DFT results

Within GGA-PBEsol, (Be, Si)-codoped w-AlN with Be on 16.7% and Si on 16.7% of cation sites (stress-free, one quasi-random Al32Be8Si8N48 cell, uniform polarization reversal through the layered hexagonal structure) (remark: not checked against measurements) is found to have a switching barrier of 267.2 meV per formula unit, an energy of the reversed state relative to the start, with the dopants left in place of 1.3 meV per formula unit and a spontaneous polarization (half the charge switched along c) of 141.2 μC/cm².
Within HSE06 on r2SCAN+rVV10 geometries, calcium-doped Hf<sub>0.5</sub>Zr<sub>0.5</sub>O<sub>2</sub> in the polar Pca2_1 phase, Ca on 6.25% of cation sites with compensating V_O on 3.12% of O sites ((001) film at -2% biaxial strain, one quasi-random Hf15Zr15Ca2O62 cell, uniform polarization reversal with oxygen crossing the cation planes, through Pbcm) (remark: not checked against measurements) is found to have a switching barrier of 146.4 meV per formula unit.
orthorhombic Pca2₁ ZrO<sub>2</sub> ((101) film at -3% biaxial strain, uniform polarization reversal with oxygen crossing the cation planes, through Pbcm) was studied in GGA-PBEsol (remark: not checked against measurements), where its switching barrier equals 99.5 meV per formula unit and its spontaneous polarization (half the charge switched along c) equals 63.4 μC/cm².
Within r2SCAN+rVV10, (Sr, Zr)-codoped w-GaN with Sr on 12.5% and Zr on 12.5% of cation sites (stress-free, one quasi-random Ga36Sr6Zr6N48 cell, uniform polarization reversal through the layered hexagonal structure) (remark: not checked against measurements) is found to have a switching barrier of 326.1 meV per formula unit, an energy of the reversed state relative to the start, with the dopants left in place of -5.3 meV per formula unit and a spontaneous polarization (half the charge switched along c) of 117.9 μC/cm².
Within LDA, (B, Gd)-codoped w-AlN with B on 12.5% and Gd on 12.5% of cation sites (stress-free, one quasi-random Al36B6Gd6N48 cell, uniform polarization reversal through the layered hexagonal structure) (remark: not checked against measurements) is found to have a switching barrier of 256.4 meV per formula unit and an energy of the reversed state relative to the start, with the dopants left in place of -16.3 meV per formula unit.
Within r²SCAN, polar o-phase HfO<sub>2</sub> (Pca21, No. 29) with Se at an anion-site fraction of 1.56% (stress-free, Hf32O63Se cell, uniform polarization reversal through the tetragonal structure) (remark: not checked against measurements; the tetragonal structure is no minimum here, so the path may pass by others) is found to have a switching barrier of 99.4 meV per formula unit, an energy of the reversed state relative to the start, with the dopants left in place of 0.0 meV per formula unit and a spontaneous polarization (half the charge switched along c) of 53.9 μC/cm².
Within LDA, wz-ZnS with a cation-site Cd concentration of 50% (stress-free, one quasi-random Zn24Cd24S48 cell, lowest unconstrained path found for polarization reversal in 48 formula units) (remark: not checked against measurements) is found to have a switching barrier of 79.6 meV per formula unit.
polar orthorhombic (Pca21) HfO2 with Nd on 6.25% of the cation sites and compensating vacancies on 1.56% of the O sites ((001) film at -2% biaxial strain, one quasi-random Hf30Nd2O63 cell, lowest unconstrained path found for polarization reversal in 32 formula units) was studied in LDA (remark: not checked against measurements), where its switching barrier equals 30.6 meV per formula unit.
(Li, P)-codoped w-GaN with Li on 12.5% and P on 12.5% of cation sites (stress-free, one quasi-random Ga36Li6P6N48 cell, uniform polarization reversal through the layered hexagonal structure) was studied in GGA-PBEsol (remark: not checked against measurements), where its switching barrier equals 335.2 meV per formula unit and its energy of the reversed state relative to the start, with the dopants left in place equals 21.0 meV per formula unit.
Within HSE06 on r2SCAN+rVV10 geometries, wurtzite ZnO with Cd on 25% of the cation sites ((0001) film at +2% biaxial strain, one quasi-random Zn36Cd12O48 cell, lowest unconstrained path found for polarization reversal in 48 formula units) (remark: not checked against measurements) is found to have a switching barrier of 46.9 meV per formula unit.
wz-AlN with a cation-site Y concentration of 33.3% ((0001) film at +2% biaxial strain, one quasi-random Al32Y16N48 cell, lowest unconstrained path found for polarization reversal in 48 formula units) was studied in r2SCAN+rVV10 (remark: not checked against measurements), where its switching barrier equals 34.5 meV per formula unit.
erbium-doped ZrO<sub>2</sub> in the polar Pca2_1 phase, Er on 6.25% of cation sites with compensating V_O on 1.56% of O sites ((001) film at -2% biaxial strain, one quasi-random Zr30Er2O63 cell, lowest unconstrained path found for polarization reversal in 32 formula units) was studied in r²SCAN (remark: not checked against measurements), where its switching barrier equals 26.0 meV per formula unit.
Within r2SCAN+rVV10, polar Pca2₁ ZrO<sub>2</sub> with cation-site Y and anion-site Cl fractions of 6.25% and 3.12% respectively (stress-free, one quasi-random Zr30Y2O62Cl2 cell, uniform polarization reversal with the polar and spacer layers swapping roles) (remark: not checked against measurements; the band's highest image may be no saddle; another path to the same state is lower) is found to have a switching barrier of 90.5 meV per formula unit.
Pca2₁ HfO<sub>2</sub> with Sc on 3.12% and P on 3.12% of the cation sites (stress-free, one quasi-random Hf30ScPO64 cell, lowest unconstrained path found for polarization reversal in 32 formula units) was studied in HSE06 on r2SCAN+rVV10 geometries (remark: not checked against measurements), where its switching barrier equals 47.4 meV per formula unit.
polar orthorhombic (Pca21) HfO2 with Sc on 6.25% of the cation sites and compensating vacancies on 1.56% of the O sites ((001) film at -1% biaxial strain, one quasi-random Hf30Sc2O63 cell, uniform polarization reversal with oxygen crossing the cation planes, through Pbcm) was studied in GGA-PBEsol (remark: not checked against measurements), where its switching barrier equals 160.2 meV per formula unit, its energy of the reversed state relative to the start, with the dopants left in place equals 1.7 meV per formula unit and its spontaneous polarization (half the charge switched along c) equals 66.8 μC/cm².
Within HSE06 on r2SCAN+rVV10 geometries, Pca2₁ ZrO<sub>2</sub> with Sc on 6.25% and V on 6.25% of the cation sites (stress-free, one quasi-random Zr28Sc2V2O64 cell, uniform polarization reversal with oxygen crossing the cation planes, through Pbcm) (remark: not checked against measurements) is found to have a switching barrier of 148.5 meV per formula unit.
Within LDA, wz-Al<sub>0.67</sub>Sc<sub>0.33</sub>N with a cation-site Y concentration of 16.7% ((0001) film at +2% biaxial strain, one quasi-random Al24Sc16Y8N48 cell, uniform polarization reversal through the layered hexagonal structure) (remark: not checked against measurements) is found to have a switching barrier of 55.3 meV per formula unit and an energy of the reversed state relative to the start, with the dopants left in place of 1.5 meV per formula unit.
wurtzite AlN with Y on 25% of the cation sites, with the dopants filling adjacent basal planes in turn (stress-free, Al36Y12N48 cell, lowest unconstrained path found for polarization reversal in 48 formula units) was studied in GGA-PBEsol (remark: not checked against measurements), where its switching barrier equals 35.2 meV per formula unit.
Within r²SCAN, polar orthorhombic (Pca21) HfO2 with Mg on 3.12% of the cation sites and compensating vacancies on 1.56% of the O sites ((001) film at +2% biaxial strain, one quasi-random Hf31MgO63 cell, uniform polarization reversal with the polar and spacer layers swapping roles) (remark: not checked against measurements) is found to have a switching barrier of 13.0 meV per formula unit, an energy of the reversed state relative to the start, with the dopants left in place of 10.8 meV per formula unit and a spontaneous polarization (half the charge switched along c) of 40.8 μC/cm².
cation-deficient wurtzite AlN with 2.08% of cation sites vacant to compensate Hf on 6.25% of cation sites ((0001) film at -3% biaxial strain, one quasi-random Al44Hf3N48 cell, lowest unconstrained path found for polarization reversal in 48 formula units) was studied in GGA-PBEsol (remark: not checked against measurements), where its switching barrier equals 82.8 meV per formula unit.
polar orthorhombic (Pca21) ZrO2 with V on 12.5% of the cation sites and N on 6.25% of the anion sites (stress-free, one quasi-random Zr28V4O60N4 cell, lowest unconstrained path found for polarization reversal in 32 formula units) was studied in GGA-PBEsol (remark: not checked against measurements; the polar phase is strongly distorted; a more distorted form of the stress-free polar phase is lower; its saddle is one of uniform reversal), where its switching barrier equals 18.7 meV per formula unit.
lanthanum-doped HfO<sub>2</sub> in the polar Pca2_1 phase, La on 6.25% of cation sites with compensating V_O on 1.56% of O sites ((111) film at +2% biaxial strain, one quasi-random Hf30La2O63 cell, uniform polarization reversal with oxygen crossing the cation planes, through Pbcm) was studied in LDA (remark: not checked against measurements), where its switching barrier equals 158.7 meV per formula unit, its energy of the reversed state relative to the start, with the dopants left in place equals -0.9 meV per formula unit and its spontaneous polarization (half the charge switched along c) equals 69.2 μC/cm².
(Mg, Si)-codoped w-Al<sub>0.67</sub>Sc<sub>0.33</sub>N with Mg on 4.17% and Si on 4.17% of cation sites (stress-free, one quasi-random Al28Sc16Si2Mg2N48 cell, uniform polarization reversal through the layered hexagonal structure) was studied in r²SCAN (remark: not checked against measurements), where its switching barrier equals 92.1 meV per formula unit, its energy of the reversed state relative to the start, with the dopants left in place equals 3.4 meV per formula unit and its spontaneous polarization (half the charge switched along c) equals 112.4 μC/cm².
Within LDA, (Mg, Hf)-codoped w-GaN with Mg on 8.33% and Hf on 8.33% of cation sites ((0001) film at +2% biaxial strain, one quasi-random Ga40Mg4Hf4N48 cell, lowest unconstrained path found for polarization reversal in 48 formula units) (remark: not checked against measurements) is found to have a switching barrier of 93.3 meV per formula unit.
scandium-doped ZrO<sub>2</sub> in the polar Pca2_1 phase, Sc on 12.5% of cation sites with compensating V_O on 3.12% of O sites ((111) film at 0% biaxial strain, one quasi-random Zr28Sc4O62 cell, uniform polarization reversal through the tetragonal structure) was studied in r2SCAN+rVV10 (remark: not checked against measurements; the polar phase is strongly distorted), where its switching barrier equals 10.5 meV per formula unit, its energy of the reversed state relative to the start, with the dopants left in place equals 6.0 meV per formula unit, its spontaneous polarization (half the charge switched along c) equals 39.4 μC/cm² and its spontaneous polarization (normal to the film) equals 22.9 μC/cm².
(Sr, Hf)-codoped w-AlN with Sr on 25% and Hf on 25% of cation sites (stress-free, one quasi-random Al24Sr12Hf12N48 cell, uniform polarization reversal through the layered hexagonal structure) was studied in r2SCAN+rVV10 (remark: not checked against measurements), where its switching barrier equals 186.7 meV per formula unit, its energy of the reversed state relative to the start, with the dopants left in place equals -4.2 meV per formula unit and its spontaneous polarization (half the charge switched along c) equals 97.4 μC/cm².
Within HSE06 on r2SCAN+rVV10 geometries, polar orthorhombic (Pca21) Hf0.5Zr0.5O2 with Mg on 6.25% of the cation sites and Ta on 12.5% of the cation sites (stress-free, one quasi-random Hf13Zr13Ta4Mg2O64 cell, uniform polarization reversal with the polar and spacer layers swapping roles) (remark: not checked against measurements; may be too low, as this method's own top may lie elsewhere; another path to the same state is lower) is found to have a switching barrier of 24.8 meV per formula unit.
wz-ZnO with a cation-site Mn concentration of 33.3% (stress-free, one quasi-random Zn32Mn16O48 cell, lowest unconstrained path found for polarization reversal in 48 formula units) was studied in r2SCAN+rVV10 (remark: not checked against measurements; an electronic state is unsure; a structure has almost no gap, so the k-mesh may be too coarse; its saddle is one of uniform reversal), where its switching barrier equals 71.7 meV per formula unit.
Within LDA, wz-ZnO with a cation-site Ca concentration of 8.33% ((0001) film at +1% biaxial strain, one quasi-random Zn44Ca4O48 cell, uniform polarization reversal through the layered hexagonal structure) (remark: not checked against measurements) is found to have a switching barrier of 185.9 meV per formula unit, an energy of the reversed state relative to the start, with the dopants left in place of -0.1 meV per formula unit and a spontaneous polarization (half the charge switched along c) of 78.9 μC/cm².
Within GGA-PBEsol, gadolinium-doped Hf<sub>0.25</sub>Zr<sub>0.75</sub>O<sub>2</sub> in the polar Pca2_1 phase, Gd on 6.25% of cation sites with compensating V_O on 1.56% of O sites (stress-free, one quasi-random Zr23Hf7Gd2O63 cell, uniform polarization reversal through the tetragonal structure) (remark: not checked against measurements) is found to have a switching barrier of 37.2 meV per formula unit, an energy of the reversed state relative to the start, with the dopants left in place of 17.8 meV per formula unit and a spontaneous polarization (half the charge switched along c) of 48.9 μC/cm².
Within LDA, polar orthorhombic (Pca21) HfO2 with La on 6.25% of the cation sites and Ta on 6.25% of the cation sites ((001) film at 0% biaxial strain, one quasi-random Hf28La2Ta2O64 cell, uniform polarization reversal with the polar and spacer layers swapping roles) (remark: not checked against measurements) is found to have a switching barrier of 54.0 meV per formula unit, an energy of the reversed state relative to the start, with the dopants left in place of -3.3 meV per formula unit and a spontaneous polarization (half the charge switched along c) of 54.5 μC/cm².
strontium-doped HfO<sub>2</sub> in the polar Pca2_1 phase, Sr on 6.25% of cation sites with compensating V_O on 3.12% of O sites ((111) film at -2% biaxial strain, one quasi-random Hf30Sr2O62 cell, lowest unconstrained path found for polarization reversal in 32 formula units) was studied in GGA-PBEsol (remark: not checked against measurements; the path passes a structure below both polar states), where its switching barrier equals 20.9 meV per formula unit.